Computed values

With r2SCAN, we obtain for a missing Al atom in LiAl (Fd-3m) (remark: a host atom left its site as it relaxed) a relaxation volume V_rel calculated with a supercell of 256 lattice sites of -4.9 Å3 and a distance from the vacancy to the nearest Li atom of 1.97 angstrom.